GGA-PBEsol gives a neutral La vacancy defect (v$_{La}$) in cubic lanthanum hexaboride in #221 (lanthanum-rich, 28 atoms/cell) a formation energy of 4.74 eV.